| crystal | system | functional | remark | result |
|---|---|---|---|---|
| bare monoclinic ZrO2(-111) | C atom (in C4H9S; bonded to 2 H and 2 C; 2.5 Å above the adsorbate-free surface's top heavy atom) of reacted BuSH (split into C4H9S (on Zr) and H (on O)), coverage 0.75 per nm² | PBEsol ΔSCF on r²SCAN+rVV10 geometries | not checked against measurements; other products may be lower | core-level C 1s binding-energy shift (relative to C bonded to 2 H and 2 C in gaseous BuSH, 1.52 and 1.53 Å from its heavy neighbours) -0.84 eV |
| a-Si3N4 surface at coverages of 4.3 nm⁻² for NH2 and 4.3 nm⁻² for NH | C atom (bonded to 2 H and 2 C; one of 2 alike) of intact adsorbed butanal, coverage 0.86 per nm² | r²SCAN ΔSCF on r²SCAN+rVV10 geometries | not checked against measurements; one small patch, and a learned potential made the glass; the surface is metastable, as it has a lower form; at best metastable, as a reacted form is lower | core-level C 1s binding-energy shift (relative to C bonded to 2 H and 2 C in gaseous butanal, a mean over 2 such atoms) -1.47 eV; initial-state part of the C 1s shift (relative to C bonded to 2 H and 2 C in gaseous butanal, a mean over 2 such atoms) -0.42 eV; final-state (screening) part of the C 1s shift (relative to C bonded to 2 H and 2 C in gaseous butanal, a mean over 2 such atoms) -1.05 eV |
| GaN(10-10), with one F on each top Ga and one H on each top N | C atom (in C8H25HfN4; bonded to 3 H and N; one of 8 alike) of reacted Hf(NMe2)4 (turned into C8H25HfN4 (with H from the slab, on F)), coverage 1.01 per nm² | HSE06 ΔSCF on r²SCAN+rVV10 geometries | not checked against measurements; other products may be lower | core-level C 1s binding-energy shift (relative to C bonded to 3 H and N in gaseous Hf(NMe2)4, a mean over 8 such atoms) 0.46 eV |
| bare Cu2O (111) substrate | C atom (bonded to 3 H and C) of intact adsorbed EtOH, coverage 0.81 per nm² | HSE06 ΔSCF on r²SCAN+rVV10 geometries | not checked against measurements; another termination may be more stable; the surface is metastable, as it has a lower form; includes a rearrangement of the slab | core-level C 1s binding-energy shift (relative to C bonded to 3 H and C in gaseous EtOH) -0.32 eV |
| SiO2 on (11-20) 4H-SiC | C atom (bonded to 3 Si at 1.77 to 1.78 Å; 2.1 Å from the defect's centre; 5.5 Å into the 4H-SiC from the interface) at a Si vacancy (charge -3; spin moment 1 μB; 3.8 Å into the 4H-SiC from the interface) in a stack | HSE06 ΔSCF | atoms' shifts narrowly missed their lab check; one small model of the interface; the mean of any spin-split line | core-level C 1s binding-energy shift (relative to the mean line inside the 4H-SiC without the defect) -3.14 eV |
| bare α-Al2O3(0001) | C atom (bonded to 3 H and Al, and to Al of the surface; one of 2 alike) of intact adsorbed AlMe2(OiPr), coverage 0.73 per nm² | HSE06 ΔSCF on r²SCAN+rVV10 geometries | not checked against measurements; at best metastable, as a reacted form is lower | core-level C 1s binding-energy shift (relative to C bonded to 3 H and Al in gaseous AlMe2(OiPr)) -0.09 eV |
| Ru(0001) surface with a 1/4 ML p(2×2) oxygen adlayer in hcp hollow sites | C atom (bonded to 3 H and Si; C-Si 1.86 Å; one of 2 alike) of intact adsorbed SiMe3(NEt2), coverage 0.99 per nm² | RPBE ΔSCF on r²SCAN+rVV10 geometries | not checked against measurements; the hole is probably overscreened in this small cell | core-level C 1s binding-energy shift (relative to C bonded to 3 H and Si in gaseous SiMe3(NEt2), after adding the adsorbate-free surface's work function) -0.18 eV |
| amorphous SiO2 with a surface OH density of 4.1 nm⁻² | C atom (bonded to 2 H, O and C; one of 4 alike) of intact adsorbed Hf(OEt)4, coverage 0.34 per nm² | r²SCAN ΔSCF on r²SCAN+rVV10 geometries | not checked against measurements; one small patch, and a learned potential made the glass; the surface is metastable, as it has a lower form; at best metastable, as a reacted form is lower | core-level C 1s binding-energy shift (relative to C bonded to 2 H, O and C in gaseous Hf(OEt)4) 0.00 eV; initial-state part of the C 1s shift (relative to C bonded to 2 H, O and C in gaseous Hf(OEt)4) 0.41 eV; final-state (screening) part of the C 1s shift (relative to C bonded to 2 H, O and C in gaseous Hf(OEt)4) -0.41 eV |